First-principles data

With PBEsol, we obtain for cubic Ti3InGe (titanium indium germanide) (Pm-3m, #221) a D(E) averaged from about 0.2 eV below to about 0.2 eV above EF of 1.004 states/eV per atom, a Hill shear modulus of 41.46 GPa, an E_VRH of 108.6 GPa, an elastic stiffness constant C11 of 259.2 GPa, an elastic stiffness constant C12 of 12.87 GPa and an elastic stiffness constant C44 of 15.75 GPa.

Calculations on MoP (P-6m2) (+1.5% biaxial strain in the (10-10) plane) with PBE yield a D(E) averaged from about 0.2 eV below to about 0.2 eV above EF of 0.406 states/eV per atom, a mean magnitude of the group velocity on the Fermi surface of 5.981 10⁵ m/s, a directionally averaged bare plasma frequency of 5.319 eV, a ρ × λ (directional average) of 11.41 10⁻¹⁶ Ω m², an E_strain of 8.725 meV/atom and a ⟨σ∥⟩ (tension positive) of 6.504 GPa.